Simulation summary

* rock salt CdS (space group Fm-3m, No. 225), nitrogen-on-sulfur substitution: r²SCAN with HSE06 band edges ZPL energy for hole capture by the -1 charge state 0.66 eV, E_rel (h⁺ capture at q = -1) 0.33 eV, average phonon energy for hole capture in charge state -1 15 meV, lower-bound Huang-Rhys factor for capture of a hole by the defect with charge -1 21.8, classical barrier ΔEb for non-radiative hole capture in the -1 charge state 0.08 eV, Eem (radiative h⁺ capture, initial charge -1) 0.33 eV